Calculated properties

Q: What does r2SCAN meta-GGA give for Nb diffusion along the bcc Mo Σ3[1-10](112) STGB (remark: this method missed its lab check)?
A: The migration barrier of the Nb_Mo–V_Mo complex in the [1-10] direction is 1.51 eV and the migration barrier of the Nb_Mo–V_Mo complex in the [11-1] direction is 1.43 eV.